| compound | symmetry | case | method | result |
|---|---|---|---|---|
| Mg2Zn3S5 | R3m | +3.38% shear strain between [1-100] and [11-20] | DFT-PBEsol | strain energy 1.948 meV atom⁻¹; τ_shear 0.900 GPa |
| CaF2 | Fm-3m | -0.75% uniaxial strain along [110] | WC | strain energy 0.350 meV atom⁻¹; σ (uniaxial, tension positive) -0.744 GPa |
| KNbO3 | Amm2 | +1.12% shear strain between [001] and [100] | DFT-PBEsol | strain energy 0.337 meV atom⁻¹; τ_shear 0.873 GPa |
| SrCaZnAs2 | Cmc2_1, no. 36 | +1.6% biaxial strain parallel to (100) | DFT-PBEsol | strain energy 3.313 meV atom⁻¹; mean in-plane normal stress in the tension-positive convention 1.344 GPa |
| Cd3Hg3Se2Te4 | Cm, no. 8 | +2.4% uniaxial deformation along [010] | DFT-r2SCAN | strain energy 2.257 meV atom⁻¹; σ (uniaxial, tension positive) 0.902 GPa |
| InAlAsSb | Pmm2 | +2.4% uniaxial strain along [010], other dimensions held | DFT-PBEsol | strain energy 4.709 meV atom⁻¹; σ (uniaxial, tension positive) 2.082 GPa |
| ordered NiSn1.25Ge0.75 | P-43m, no. 215 | +1.6% uniaxial deformation along [001] | PET-OMat-S (machine-learned potential) | strain energy 1.327 meV atom⁻¹; σ (uniaxial, tension positive) 1.399 GPa |
| HgCN2 | P2_1/c, no. 14 | -1.2% uniaxial deformation along [001] | rVV10 | strain energy 0.176 meV atom⁻¹; σ (uniaxial, tension positive) -0.298 GPa |
| BaCdOSe | P6_3mc, no. 186 | +0.75% biaxial strain parallel to (0001) | SevenNet-0 (machine-learned potential) | strain energy 0.692 meV atom⁻¹; mean in-plane normal stress in the tension-positive convention 0.554 GPa |
| Cd2HfO4 | C2/m | +2.25% biaxial strain in the (001) plane | r²SCAN+rVV10 | strain energy 6.058 meV atom⁻¹; mean in-plane normal stress in the tension-positive convention 3.148 GPa |
| B3 ZnO | - | +0.8% biaxial strain parallel to (110) | Tersoff (force field) | strain energy 1.132 meV atom⁻¹; mean in-plane normal stress in the tension-positive convention 2.005 GPa |
| GaAlP2 | R-3m | +2% biaxial strain in the (0001) plane | DFT (LDA) | strain energy 8.978 meV atom⁻¹; mean in-plane normal stress in the tension-positive convention 3.479 GPa |
| ordered Mg0.75Zn0.25O | Cmmm, no. 65 | +3.6% biaxial strain parallel to (001) | rigid-ion Morse (force field) | strain energy 24.78 meV atom⁻¹; mean in-plane normal stress in the tension-positive convention 11.14 GPa |
| Ga7P3As2Sb2 | R3m, no. 160 | shear strain of +1.2% between the [11-20] and [0001] directions | PET-OMat-S (machine-learned potential) | strain energy 0.362 meV atom⁻¹; τ_shear 0.395 GPa |
| PbF4 | I4/mmm, no. 139 | +1% biaxial strain parallel to (001) | DFT (LDA) | strain energy 2.117 meV atom⁻¹; mean in-plane normal stress in the tension-positive convention 2.509 GPa |
| InGa3P3Sb | R3m, no. 160 | ε_biax = +1% in the (0001) plane, all other strains zero | DFT (LDA) | strain energy 2.469 meV atom⁻¹; mean in-plane normal stress in the tension-positive convention 1.679 GPa |
| SiP | C2/m | +1.5% uniaxial strain along [010] | PET-MAD-S 1.6+D3(BJ) (machine-learned potential) | strain energy 2.216 meV atom⁻¹; σ (uniaxial, tension positive) 2.268 GPa |
| ordered W0.5Mo0.5S2 | P-6m2, no. 187 | -2% uniaxial deformation along [11-20] | BEEF-vdW | strain energy 5.218 meV atom⁻¹; σ (uniaxial, tension positive) -4.244 GPa |
| BaMgB2O5 | C2, no. 5 | +0.5% biaxial strain parallel to (100) | SevenNet-0+D3(BJ) (machine-learned potential) | strain energy 0.208 meV atom⁻¹; mean in-plane normal stress in the tension-positive convention 0.504 GPa |
| Sr3Ti2SnO9 | P-3m1 | -3.6% uniaxial strain along [11-20], other dimensions held | SevenNet-l3i5 (machine-learned potential) | strain energy 15.49 meV atom⁻¹; σ (uniaxial, tension positive) -11.17 GPa |
| alpha-TeO2 | P4_12_12, no. 92 | -2% biaxial strain parallel to (110) | SevenNet-l3i5 (machine-learned potential) | strain energy 4.327 meV atom⁻¹; mean in-plane normal stress in the tension-positive convention -2.391 GPa |
| rock-salt CaO | Fm-3m | +0.8% biaxial strain in the (111) plane | DFT-r2SCAN | strain energy 1.346 meV atom⁻¹; mean in-plane normal stress in the tension-positive convention 1.941 GPa |
| ordered Mg0.5Zn0.5Te | R3m, no. 160 | +0.75% biaxial strain parallel to (0001) | PET-OMat-S (machine-learned potential) | strain energy 0.783 meV atom⁻¹; mean in-plane normal stress in the tension-positive convention 0.512 GPa |
| ordered GaAs0.5Sb0.5 | P3m1, no. 156 | uniaxial ε_[11-20] = +2.4%, ε⊥ = 0 | DFT-r2SCAN | strain energy 4.831 meV atom⁻¹; σ (uniaxial, tension positive) 2.488 GPa |